Calculations on an O atom (bonded to 3 Ga; 2.80 Å from the defect) at an O vacancy (charge +2; the missing O was bonded to 2 Ga and 1 Zn; nearest metals Zn at 2.2 Å, Ga at 2.9 Å, Ga at 3.4 Å, Ga at 3.4 Å and Zn at 3.4 Å) in gallium zinc oxide (amorphous, 2 Ga per 1 Zn) with r2SCAN meta-GGA (remark: not checked against measurements; a learned potential made the glass; includes a lasting rearrangement of the glass; without the cell's charged background, about 0.2 eV higher per unit of positive charge; with the core hole its sign may differ) yield an initial-state O 1s binding-energy shift (relative to its element's mean in the defect-free film) of -0.28 eV and an initial-state O 1s binding-energy shift (relative to the same atom without the defect) of -0.61 eV.